First-principles data

compound	symmetry	functional	result
monoclinic Cu₂NaK₂Br₆	C2/m	r2SCAN+rVV10	net magnetic moment μ 0.09 μB per atom
monoclinic Sn₃ScAg₂Te₆	C2/m	r2SCAN+rVV10	formation energy per atom -0.44 eV per atom
cubic Ir₆Ti₂B	Fm-3m	r2SCAN	average volume per atom 13.7 Å³/atom
monoclinic PuAcNa₂O₆	P2₁/c	r2SCAN	hole eff. mass (6° from bc-plane normal) 5.1 m₀; hole effective mass at 6 degrees from the crystallographic c direction 7.1 m₀; b-axis hole effective mass 8.2 m₀
orthorhombic IrZrHf₂	Cmcm	r2SCAN	average volume per atom 20.8 Å³/atom
orthorhombic Sn₅Ru₃Y₂	Ibam	r2SCAN	reflectivity for light of wavelength 450 nm 47 %; reflectivity for light of wavelength 550 nm 46 %; reflectivity for light of wavelength 633 nm 47 %; reflectivity for light of wavelength 650 nm 47 %
triclinic IrTlH₂Cl₈	P-1	r2SCAN+rVV10 shifted to the HSE06 gap	computed energy difference ΔE (absorption onset minus band gap) 0.18 eV; E_onset (direct absorption, α = 10/μm) 2.53 eV; direct optical absorption coefficient α at λ = 589 nm 0.00 per μm; ideal solar cell efficiency for a 0.5 μm thick absorber with direct absorption only 15.9 %
monoclinic TlGeF₅	C2/c	r2SCAN	me* 0.64 m₀